Compound, Symmetry, Case, Method, Remark, Result, measured
Mg(10-10) [P63/mmc]/VB(010) [Cmcm], -, -, r2SCAN+rVV10, -, work of separation 2.83 J/m²; shortest distance across 2.48 Å; contact potential -0.329 eV, -
Ca2Ga2Se2S3, Pbca, (001) surface, r2SCAN, -, surface energy 0.31 J/m2, -
WN(10-12) [P-6m2] contact on CuAlO2(10-10) [P63/mmc], -, -, r2SCAN+rVV10 with HSE06 band edges, this method failed a lab check: a barrier's change between two metals on one substrate, electron barrier 1.01 eV; hole barrier 2.49 eV, -
ScTe(10-13) [P63/mmc]/Nb2Se9(010) [P-1], -, -, r2SCAN+rVV10, this method failed a lab check: work of separation, work of separation 1.90 J/m², -
P-3m1 Ba3MgNb2O9(11-20) on Fm-3m K2PtCl6(110), -, -, r2SCAN+rVV10, -, work of separation 0.547 J/m²; shortest distance across 2.59 Å; interface dipole 0.178 eV, -
RbNdSe2(0001) [R-3m]/ZrS2(0001) [P-3m1] heterojunction, -, -, r2SCAN+rVV10 with HSE06 band edges, 4f levels left out, valence offset (film less substrate) 1.36 eV; conduction offset (film less substrate) 2.20 eV, -
Fd-3m TiW(111) [bcc (111)] on R-3m Sr3P2O8(0001), -, -, r2SCAN+rVV10, -, shortest distance across 2.16 Å; interface dipole 2.98 eV, -
B8 beryllium selenide, -, -, HSE06, -, calculated least direct gap 3.27 eV; calculated band gap with spin-orbit coupling 1.04 eV, "BeSe (adamantine, F-43m): band gap 4.3 eV (300 K); BeSe (zincblende, F-43m): smallest direct gap 5.5 eV (direct gap at zone centre)"
"Cu3VS4(110) [P-43m]/ZrO2(001) [P42/nmc] heterojunction, fit 3", -, -, r2SCAN+rVV10 with HSE06 band edges, -, valence offset (film less substrate) 3.31 eV; conduction offset (film less substrate) -0.380 eV, -
Rb2HfTe3O12, "R-3m, #166", -, r2SCAN, -, bulk modulus 119 GPa, -
Ti6Ge5(010) [Ibam]/Nb3Sn(100) [Pm-3n], -, -, r2SCAN+rVV10, -, work of separation 3.50 J/m²; shortest distance across 2.28 Å; contact potential 0.298 eV, -
Fm-3m YP(100) on Fm-3m Cu(100), -, -, r2SCAN+rVV10, -, work of separation 1.99 J/m²; shortest distance across 2.42 Å; contact potential -0.601 eV, -
CdTe(110) [F-43m]/AlAs(110) [F-43m], -, -, r2SCAN+rVV10, -, work of separation 0.486 J/m²; shortest distance across 2.58 Å; interface dipole -0.128 eV, -
Ni3P(110) [I-4]/TiO2(100) [P42/mnm], -, -, r2SCAN+rVV10, -, shortest distance across 1.95 Å; interface dipole -0.577 eV, -
MgGeO3(110) [C2/c]/SnSb2Te4(0001) [R-3m], -, -, r2SCAN+rVV10, -, work of separation 0.302 J/m²; shortest distance across 3.07 Å; interface dipole 0.258 eV, -
CdTe(100) [F-43m]/AgScO2(01-12) [R-3m], -, -, r2SCAN+rVV10, -, work of separation 0.640 J/m²; shortest distance across 2.26 Å; interface dipole 0.629 eV, -
PtGeSe(010) [Pca21]/CuAlTe2(001) [I-42d] heterojunction, -, -, r2SCAN+rVV10 with HSE06 band edges, -, valence offset (film less substrate) -0.384 eV; conduction offset (film less substrate) -1.60 eV, -
SrSe(100) [Fm-3m]/TiO2(100) [P42/mnm], -, -, r2SCAN+rVV10, -, work of separation 0.741 J/m²; shortest distance across 2.42 Å; interface dipole -1.19 eV, -
ML PtSe2 supported on Ni(100), -, -, r2SCAN+rVV10 with HSE06 band edges, "this method failed a lab check: a barrier's change between two contacts, against spectra", electron barrier 1.11 eV; hole barrier 0.627 eV, -
Ti2InN(0001) [P63/mmc] contact on CaIn2P2(0001) [P63/mmc], -, -, r2SCAN+rVV10 with HSE06 band edges, this method failed a lab check: a barrier's change between two metals on one substrate, electron barrier 1.19 eV; hole barrier -0.0441 eV, -
RbLuS2(10-14) [R-3m]/SiO2(10-10) [P3221] heterojunction, -, -, r2SCAN+rVV10 with HSE06 band edges, -, valence offset (film less substrate) 2.81 eV; conduction offset (film less substrate) -1.82 eV, -
Mg2Si(110) [Fm-3m]/Rb2PtS2(011) [Immm], -, -, r2SCAN+rVV10, -, work of separation 0.450 J/m²; shortest distance across 2.76 Å; interface dipole 2.78 eV, -
"ScPt3(110) [Pm-3m]/Na2O(110) [Fm-3m], fit 4", -, -, r2SCAN+rVV10, -, shortest distance across 1.97 Å; interface dipole 1.37 eV, -
ZnSnSb2(100) [I-42d]/MgSe(100) [Fm-3m] heterojunction, -, -, r2SCAN+rVV10 with HSE06 band edges, -, valence offset (film less substrate) 0.951 eV; conduction offset (film less substrate) -1.22 eV, -
Al(111) [Fm-3m]/SrTe(100) [Fm-3m], -, -, r2SCAN+rVV10, this method failed a lab check: work of separation, work of separation 0.571 J/m², -
ZrO2(111) [Fm-3m]/GdVO4(100) [I41/amd] heterojunction, -, -, r2SCAN+rVV10 with HSE06 band edges, 4f levels left out, valence offset (film less substrate) 0.268 eV; conduction offset (film less substrate) 0.804 eV, -
Xe(100) [Fm-3m]/Sr2Sn(001) [Pnma], -, -, r2SCAN+rVV10, -, work of separation 0.135 J/m²; shortest distance across 3.64 Å; interface dipole -0.543 eV, -
"YScO3(100) [Pnma]/BaTiO3(110) [P4mm] heterojunction, fit 2", -, -, r2SCAN+rVV10 with HSE06 band edges, -, valence offset (film less substrate) -0.239 eV; conduction offset (film less substrate) 2.78 eV, -
Cu/AlGaAs2(110) stack, -, -, r2SCAN with HSE06 band edges, this method failed a lab check: a barrier's change between two contacts on one III–V crystal; this method failed a lab check: a barrier's change between two nitrides or other such compounds on Si or Ge, electron barrier 0.824 eV; hole barrier 0.915 eV, -
"Au(111) [Fm-3m]/CdP2(100) [Pna21], fit 2", -, -, r2SCAN+rVV10, this method failed a lab check: work of separation, work of separation 1.23 J/m², -
"Fm-3m NaCl(110) on F-43m Li2AgSb(110), fit 2", -, -, r2SCAN+rVV10, -, work of separation 0.383 J/m²; shortest distance across 2.26 Å; interface dipole -0.955 eV, -
Cu(001) on ZrO2(110) (polar orthorhombic hafnia structure), -, -, r2SCAN+rVV10, -, spacing 2.08 Å, -